DFT results

Q: What does r2SCAN+SOC give for a Hf dopant on a Zr site (Hf_{Zr}) in ZrV2Ga4 [I4/mmm, tetragonal] (on 1 of 4 sublattice sites) (remark: doubtful: it includes the strain energy of another functional's geometry)?
A: The substitution energy is 0.4 eV.

Task: estimate the PBEsol result for a F dopant on an O site (F_{O}) (next to 1 Nb and 2 Ru) in RuNbO4 [P-421m, tetragonal] (on 1 of 16 sublattice sites).
Answer: substitution energy 0.2 eV